DFT results

Within transition-state theory on optB88-vdW//r2SCAN+rVV10, HfCl4 adsorbed on a full inhibitor layer of ethanol (bound by EtOH → C2H5O* + ½ H2; 5.7 per nm²), less one molecule per cell, on clean (0001) facet of Ru (1.57 nm² cell) (remark: not checked against measurements; the inhibitors move aside, over an unknown barrier; with estimated vibrations) is found to have an Arrhenius activation energy for molecular desorption (250 °C) of 2.22 eV, a log10 of the rate coefficient for molecular desorption in s⁻¹ at 150 °C of -8.9, a log10 of the rate coefficient for molecular desorption in s⁻¹ at 250 °C of -3.8 and a log10 of the rate coefficient for molecular desorption in s⁻¹ at 350 °C of -0.4.